## β-LiAl
PBEsol results
D(E) averaged from about 0.2 eV below to about 0.2 eV above E_F: 0.194 states/eV per atom
mean Fermi velocity ⟨v_F⟩: 5.353 10⁵ m/s

## ordered Cd0.5Zn0.5Ga2O4 (space group F-43m), -3.6% biaxial strain in the (110) plane
GFN1-xTB (tight binding) results
atomic volume: 11.5 Å³/atom

## CaLaAuSi3 (space group Amm2)
r2SCAN results
heat of formation: -0.73 eV/atom

## ordered InSe0.5S0.5 (space group R3m)
SevenNet-l3i5+D3(BJ) (machine-learned potential) results
elastic stiffness coefficient c44: 8.04 GPa

## GeSi5C6 (space group P3m1), -3% biaxial strain in the (0001) plane
GFN1-xTB (tight binding) results
atomic volume: 10.9 Å³/atom

## SnSi2C3 (space group P3m1)
revTPSS results
atomic volume: 12.2 Å³/atom

## ordered PbS0.5Se0.5, sheet, +2% uniaxial strain along a shortest lattice vector
LDA results
remark: doubtful
ionisation energy: 4.57 eV

## ScYAl2O6 (space group R3)
mBJ results
remark: doubtful
electron band mass: 7.62 m_0